{"formula": "orthorhombic ZnSn2MgTe4", "sg": "Pmm2", "xc": "hybrid DFT (HSE06)", "formation energy [eV per atom]": -0.4}
{"formula": "tetragonal AgScGe2", "sg": "P4/nmm", "xc": "BEEF-vdW", "formation energy [eV per atom]": -0.3}
{"formula": "orthorhombic Co3Cr5", "sg": "Cmmm", "xc": "rVV10", "remark": "doubtful: it includes the strain energy of another functional's geometry", "formation energy [eV per atom]": 0.1}
{"formula": "tetragonal CuTaTi2", "sg": "I4/mmm", "xc": "PET-OMat-S (machine-learned potential)", "formation energy [eV per atom]": 0.0}
{"formula": "monoclinic WTa2Te3S3", "sg": "Cm", "xc": "PET-MAD-S 1.6 (machine-learned potential)", "remark": "doubtful: it includes the strain energy of another functional's geometry", "formation energy [eV per atom]": -0.7}
{"formula": "NbMo2Se4Te2", "sg": "P-6m2", "xc": "DFT (LDA)", "formation energy [eV per atom]": -0.5}
{"formula": "BaSr2S3", "sg": "C2/m", "xc": "MACE-MPA-0 (machine-learned potential)", "formation energy [eV per atom]": -2.1}
{"formula": "rhombohedral Ru3VNbGe2", "sg": "R3m", "xc": "TPSS", "remark": "doubtful: it includes the strain energy of another functional's geometry", "formation energy [eV per atom]": -0.4}
{"formula": "orthorhombic Ni2TiZrGe2", "sg": "Pmn21", "xc": "DFT (r2SCAN)", "formation energy [eV per atom]": -0.8}
{"formula": "RhPt3", "sg": "Pmmn", "xc": "DFT-PBEsol", "formation energy [eV per atom]": 0.1}
{"formula": "Fe6PbSi", "sg": "R-3m", "xc": "BEEF-vdW", "remark": "doubtful: it includes the strain energy of another functional's geometry", "formation energy [eV per atom]": 0.1}
{"formula": "tetragonal Sn2IrRhBa", "sg": "I-4m2", "xc": "DFT (r2SCAN)", "formation energy [eV per atom]": -0.6}
{"formula": "tetragonal Al5Ni2Zr", "sg": "I4/mmm", "xc": "DFT-PBEsol", "formation energy [eV per atom]": -0.6}
{"formula": "tetragonal AlLu4Mg3", "sg": "P4/mmm", "xc": "DFT (r2SCAN)", "formation energy [eV per atom]": -0.2}
{"formula": "tetragonal CuNi6Fe", "sg": "P4/mmm", "xc": "hybrid DFT (HSE06)", "remark": "doubtful", "formation energy [eV per atom]": -0.1}
{"formula": "rhombohedral AlGa4N2As3", "sg": "R3m", "xc": "DFT (r2SCAN)", "formation energy [eV per atom]": -0.3}